WTaCo6 in P-6m2 by PBE => formation energy -0.13 eV/atom
tetragonal HgCuAs in P4/nmm, tetragonal by r2SCAN => volume 18.5 Å³/atom
trigonal SnSi3Ge4 in P3m1, trigonal, +1.2% isotropic strain within the (0001) plane by PBE => lattice constant a 4.105 Å, lattice constant c 26.71 Å, density 4.204 g/cm³, mean distance to the nearest neighbour 2.474 Å, shortest distance from Sn to its first shell of neighbours 2.594 Å, longest distance from Sn to its first shell of neighbours 2.681 Å
Mg2SnSe6O, sheet by PBE+D3 (remark: doubtful) => ionization energy 6.09 eV
high tridymite (silica), -1.2% uniaxial strain parallel to [11-20] by PBE0@PBE => computed band gap 7.95 eV; vs measured: unstrained SiO2 (quartz, P3121): band gap 9.0 eV (approximate)
tetragonal AgIn2 in I4/mmm, tetragonal by r2SCAN+D3(BJ) => density of states within about 0.2 eV of the Fermi level 0.343 states/eV per atom, mean Fermi velocity 12.92 10⁵ m/s
monoclinic chromium(II) iodide in P21, monoclinic, -3% uniaxial strain parallel to [100] by PBE+D3(BJ) => lattice constant a 3.752 Å, lattice constant b 13.41 Å, lattice constant c 4.130 Å, density 5.462 g/cm³, mean distance to the nearest neighbour 2.710 Å, shortest distance from Cr to its first shell of neighbours 2.710 Å; vs measured: unstrained CrI2 (phase not stated): density 5.1 g/cm³ (298 K)
B1-MoN in Fm-3m by r2SCAN (remark: doubtful: it includes the strain energy of another functional's geometry) => energy relative to the P63mc structure 425.2 meV/atom